Computed values

Formula, Space group, Method, rms atomic displacement of cesium per Cartesian direction at 298 K [Å], rms atomic displacement of rubidium per Cartesian direction at 298 K [Å], rms atomic displacement of selenium per Cartesian direction at 298 K [Å]
CsRb₃Se₂, "Pmc2₁, no. 26", r2SCAN+rVV10, 0.180, 0.184, 0.166